[r2SCAN+D3(BJ)] trigonal tellurium, +1.5% strain along [11-20], no Poisson relaxation: elastic strain energy = 0.599 meV/atom, uniaxial stress (+ tensile, − compressive) = 0.442 GPa